Calculated properties

| compound | system | method | remark | result |
|---|---|---|---|---|
| free-standing brookite TiO2 nanosheet with (001) faces and 6 cation layers | orientation given for a 9.2 × 5.4 × 5.1 Å bulk cell, 1 × 2 nitrogen atoms replacing 1 × 3 oxygen atoms per 50 Å² cell on each face | r²SCAN+rVV10 | the same calculation in HSE06 missed its lab check; the k-mesh can miss a band edge | ionization energy (IE) from the bulk VBM to the mean vacuum level of the two faces 7.40 eV |
| amorphous In-Ga-Zn-O (In:Ga:Zn = 2:3:1) | O atom (neighbours Ga at 1.83 Å (which has 4 O), In at 2.11 Å (6 O), In at 2.19 Å (6 O)), pristine structure from quench run 3, 1 eV line broadening, absolute energy scale set by the measured peak of ZnO | r²SCAN with a full core hole | not checked against measurements; a learned potential made the glass | peak absorption cross section at the oxygen K edge (1st peak out of 3) 1.19 Mb; oxygen K-edge photoabsorption cross section at peak 2 of 3 0.81 Mb; O K-edge absorption cross section at the 3rd of 3 peaks 0.43 Mb |
| GaN | As at the N position next to Mn at the Ga position, charge +1, spin 3/2, about Cs symmetry, nucleus: As with 1 Mn at 2.28 Å and 3 Ga at 2.30 to 2.31 Å, part of the defect, 2.28 Å from the atom with the most spin | hybrid DFT (HSE06) | the isotropic part lacks core polarization; in a test radical the isotropic part was over 25% off the all-electron value | ⁷⁵As isotropic hyperfine coupling constant a_iso -35.8 MHz; ⁷⁵As dipolar hyperfine coupling A_dip (A∥ = A_iso + 2A_dip) -27.4 MHz |
| x = 1.5 composition of a-SiOₓ modeled by Si44O66 | reaction Si-Si + H2 → Si-H + H-Si of one molecule with one Si-Si bond, single site chosen for a low-energy TS: bond length 2.36 Å, Si under attack bound to 2 O and 2 Si, departing Si bound to 2 O and 2 Si with angles of 97°, 115° and 117° to that bond | rev-vdW-DF2 on r²SCAN+rVV10 geometries | barely checked against measurements; the glass is a bond-switching model; other bonds change too; probably about 0.2 eV too low, to judge by coupled cluster on molecules; the highest of 2 saddles | energy of the transition state with respect to the separated reactants (free molecule and glass) 1.80 eV; barrier to reaction from the molecule's energetically most favourable state beside the bond 1.41 eV |